{"formula": "In-Ga-O in the amorphous phase (In:Ga at. ratio 1:1)", "case": "In atom (with a share of the trapped electrons; neighbours O at 2.07, 2.14, 2.15 and 2.61 Å; nearest metal Ga at 2.65 Å; 1.69 Å from the defect) at an O vacancy with one H 3.2 Å away (charge -1; as H on metal; the missing O was bonded to 1 In and 2 Ga; the metals nearest to the vacant site are In at 1.7 Å, Ga at 1.7 Å, Ga at 2.2 Å, Ga at 2.6 Å and Ga at 3.5 Å)", "xc": "LAK ΔSCF on r2SCAN geometries", "remark": "not checked against measurements; a learned potential made the glass; metals trap two of the electrons, and in HSE06 such forms are almost never as stable as charge +1; includes a lasting rearrangement of the glass; without the cell's charged background, about 0.2 eV higher per unit of positive charge", "XPS chemical shift ΔEb of the In 3d level relative to its mean in the defect-free film [eV]": -0.34}
{"formula": "boron nitride (BN)", "sg": "F4̄3m", "case": "Fe at the B position, net spin moment: 5 μB for charge 0, 4 μB for charge -1", "xc": "DFT (r2SCAN)", "total mass-weighted distortion ΔQ (0/-1) [amu^½ Å]": 0.34, "maximum atomic displacement between charge states 0 and -1 [Å]": 0.03}
{"formula": "transition state 2 of the aqueous SiF₃-NHSiH₃ + HF reaction (Si-N cleavage, silicon nitride cluster model)", "case": "4 further explicit waters, etchant at 1 mol/L, associative path; at this point: H transfer", "xc": "ωB97M-V/SMD//B3LYP-D4", "Wiberg bond index (WBI) for the Si-N bond to the departing group": 0.62, "IAO partial charge of the central Si [e]": 2.03, "IAO partial charge of the leaving nitrogen atom [e]": -1.07}
{"formula": "reaction AlH3(N(CH3)3)* → AlH3* + N(CH3)3* on Al/Sc-terminated Al3Sc(111) precovered with 2.5 Me-amd per nm²", "case": "2.03 nm² cell, Me-amd: N,N'-dimethylacetamidinate", "xc": "rev-vdW-DF2", "remark": "this method missed its lab check on clean surfaces' barriers; the layer rearranges into a higher form than its reference, and a lower one may exist; it may split as it lands; only an estimate, as no saddle converged", "forward activation barrier from the adsorbed reactant [eV]": 0.53}
{"formula": "silicon and cerium co-doped HfO₂, monoclinic P21/c polymorph, 3.12% and 3.12% of cation sites respectively", "case": "σ = 0, single SQS configuration, Hf₃₀SiCeO₆₄", "xc": "r2SCAN+rVV10", "remark": "not checked against measurements", "shortest axis of the pseudocubic unit cell [Å]": 5.102, "intermediate axis length of the pseudocubic unit cell [Å]": 5.148, "longest cell edge in the pseudocubic setting [Å]": 5.317}
{"formula": "amorphous mixed oxide of indium, gallium and zinc in the atomic proportions 5:1:6", "case": "O atom (bonded to 1 In and 2 Zn; 2.79 Å from the defect) at an O vacancy (charge +2; the missing O was bonded to 3 In and 1 Ga; nearest metals In at 2.4 Å, In at 2.5 Å, Ga at 2.6 Å, In at 2.8 Å and Zn at 3.4 Å)", "xc": "HSE06 on r2SCAN geometries", "remark": "such values missed their lab check; a learned potential made the glass", "nuclear quadrupole coupling constant C_Q of ¹⁷O [MHz]": 4.46}
{"formula": "encounter complex in the gas-phase protolytic reaction of W(CH₃)₄(NH₂)₂ with NH₃ yielding W(CH₃)₃(NH₂)₃ and CH₄", "case": "total electron spin 0", "xc": "PBE0-D3(BJ)//ωB97X-D3(BJ)", "remark": "not checked against measurements", "298 K enthalpy referenced to the isolated reactants [kJ mol⁻¹]": -34.3}
{"formula": "monoclinic zirconia", "case": "N at the O position, O site in a shell of 3 Zr, mean radius 2.09 Å, charge states 0 and -1 with net moments of 1 μB and 0 μB respectively, the -1 state being metastable", "xc": "HISS + one-dimensional multiphonon theory with HSE06 coupling", "remark": "one charge is never the lowest (negative U); the host also self-traps holes; other routes probably dominate; such values missed their lab check badly, and real capture can be far faster", "direct non-radiative multiphonon capture cross-section for holes at room temperature, defect initially in charge state -1 [cm²]": 2.5e-17}
{"formula": "nickel disilicide (NiSi₂)", "sg": "Fm3̄m", "case": "vacancy-mediated migration of W, Ni-site species + V_Ni pair, chemical-potential range cut off by elemental precipitation or spontaneous vacancies, stability against other compounds not imposed", "xc": "DFT (r2SCAN)", "remark": "this method missed its lab check; diffusion in real samples may be far faster", "diffusion activation energy at the equilibrium vacancy concentration under Ni-rich conditions [eV]": 5.30, "diffusion activation energy at the equilibrium vacancy concentration under Si-rich conditions [eV]": 4.96}
{"formula": "pristine tungsten (110) surface", "case": "one impact of a neutral 50 eV Ar atom, θ = 0°, trajectory passing 1.57 Å from one outermost W and 1.69 Å from a second outermost W, substrate at 0 K", "xc": "r2SCAN molecular dynamics", "remark": "one trajectory, not a mean", "Ar projectile depth at deepest penetration (from the topmost host atom, positive downward) [Å]": 0.81, "distance of closest approach between the projectile and any W atom [Å]": 1.47, "maximum W recoil energy in the slab [eV]": 14.30}
{"formula": "N_3≡Si• centre close to the SiO₂/Si₃N₄ interface", "case": "2.0 Å into the amorphous Si3N4 from interface 1, total charge +1, reaction: Si-H → bare Si + H on a nearby anion", "xc": "r2SCAN + transition-state theory with a kT/h prefactor", "remark": "one path at one site in one model; not checked against measurements", "base-10 logarithm of the reverse rate constant (s⁻¹) including zero-point energy at 125 °C": 9.0, "base-10 logarithm of the reverse rate constant (s⁻¹) including zero-point energy at 400 °C": 10.8}
{"formula": "trimolybdenum silicide (Mo₃Si)", "sg": "Pm3̄n", "case": "isolated 0.92 nm thick (100) slab, slab of 7 atomic layers ending in molybdenum/silicon planes on both sides", "xc": "RPBE on rescaled r2SCAN geometries", "remark": "this method missed its lab check on elements' work functions", "work function Φ [eV]": 4.45}